| compound | space group | system | method | remark | theoretical width of the largest electronic gap close to E$_F$ [eV] | theoretical gap between the highest occupied and lowest unoccupied levels [eV] |
|---|---|---|---|---|---|---|
| Mg$_3$Cd$_3$S$_5$Se | Pm, #6 | Ag$_\text{Mg}$ (site 3 of 3), 1/6 substitution | r2SCAN+rVV10 | doubtful: the moment doesn't fit the electron count, so bands are partly filled on this k-mesh | 1.970 | 0.000 |
| Cd$_6$S$_5$Se | P2/m, #10 | H$_\text{i}^{0}$, 48 atoms per supercell | DFT (r2SCAN) | - | 0.425 | 0.000 |